DFT results

Calculations on a neutral H(i) center in V15Pt intermetallic (Pm-3m) (32-site supercell) with r2SCAN yield a largest shift of a host atom of 0.089 Å.
Calculations on a neutral Pd interstitial in PdZrF6 (R-3) (32-atom cell) with PBEsol yield a largest shift of a host atom of 0.913 Å.
Calculations on a neutral H(i) center in Hf6PtAl2 intermetallic (P-62m) (27-site supercell) with r2SCAN yield a largest shift of a host atom of 0.143 Å.
Calculations on a neutral C(i) center in PdNi3In6 intermetallic (P3m1) (30-site supercell) with r2SCAN yield a largest shift of a host atom of 0.677 Å.
With r2SCAN, we obtain for a neutral C(i) center in Mg3AgCu2 intermetallic (P4/mmm) (24-site supercell) a largest shift of a host atom of 0.299 Å.
Calculations on a neutral Cl(i) center in thallium copper bismuth chloride (TlCuBiCl6) (C2) (27-site supercell) with r2SCAN yield a largest shift of a host atom of 0.820 Å.
With r2SCAN, we obtain for a neutral Sc(i) center in scandium zirconium sulfide (Sc2ZrS3) (P63/mmc) (36-site supercell) a largest shift of a host atom of 1.133 Å.
With r2SCAN, we obtain for a neutral O interstitial in MgCdIn4O8 (C2/m) (28-atom cell) a largest shift of a host atom of 0.748 Å.
Calculations on a neutral Al(Ag) center in Mg3Ag2Al7 intermetallic (R-3m) (48-site supercell) with r2SCAN yield a largest shift of a host atom of 0.418 Å.
Calculations on a neutral C(i) center in hafnium molybdenum carbide (Hf4MoC5) (R-3m) (30-site supercell) with r2SCAN yield a largest shift of a host atom of 0.517 Å.
Calculations on a neutral B(i) center in MoCrPt14 intermetallic (P4/mmm) (32-site supercell) with r2SCAN yield a largest shift of a host atom of 0.147 Å.
Calculations on a neutral Ga(i) center in calcium gallium germanide (Ca3Ga2Ge2) (Immm) (35-site supercell) with r2SCAN yield a largest shift of a host atom of 1.221 Å.
Calculations on a neutral O(i) center in silver gallium bismuth sulfide (Ag3GaBi3S8) (R-3m) (30-site supercell) with r2SCAN yield a largest shift of a host atom of 0.551 Å.
Calculations on a neutral V(Ge) center in Mo3Ti3Ge2Si (P31m) (27-site supercell) with r2SCAN yield a largest shift of a host atom of 0.127 Å.
With r2SCAN+D3(BJ), we obtain for a neutral V(Se) center (site 3 of 3) in ordered MoS1.25Se0.75 (P3m1) (36-site supercell) a largest shift of a host atom of 0.044 Å.
Calculations on a neutral S interstitial in Mg2STe (R3m) (64-atom cell) with r2SCAN yield a largest shift of a host atom of 2.764 Å.
Calculations on a neutral H(i) center in zirconium tantalum aluminum carbide (ZrTa2AlC2) (P63/mmc) (48-site supercell) with r2SCAN yield a largest shift of a host atom of 0.090 Å.
With r2SCAN, we obtain for a neutral Al(i) center in indium aluminum antimonide (InAl5Sb6) (P3m1) (48-site supercell) a largest shift of a host atom of 0.083 Å.
Calculations on a neutral H(i) center in MnRbO6I (P312) (27-site supercell) with r2SCAN yield a largest shift of a host atom of 0.220 Å.
With PBEsol, we obtain for a neutral O(i) center in FrHO (Cmc21) (36-site supercell) a largest shift of a host atom of 0.448 Å.
Calculations on a neutral Zn interstitial in Ba3Mg2Zn (P4/mmm) (24-atom cell) with r2SCAN yield a largest shift of a host atom of 0.702 Å.
Calculations on a neutral V(Ni) center in Sc2NiAl intermetallic (Pmm2) (32-site supercell) with r2SCAN yield a largest shift of a host atom of 0.476 Å.
With HSE06, we obtain for a neutral V(C) center (site 2 of 2) in RbC3O3 (C2/m) (28-site supercell) a largest shift of a host atom of 1.212 Å.
Calculations on a neutral O(i) center in vanadium tungsten nitride (V2W3N5) (Cm) (30-site supercell) with r2SCAN yield a largest shift of a host atom of 0.616 Å.